{"compound": "amorphous phase of InGaZnO4 (3 K/ps quench)", "system": "Zn atom (bonded to 4 O at 1.94 to 2.08 Å), no defects, quench #7", "method": "LAK on r2SCAN geometries", "remark": "such values missed their lab check; a learned potential made the glass", "electric quadrupole interaction constant C_Q(⁶⁷Zn) [MHz]": 23.4}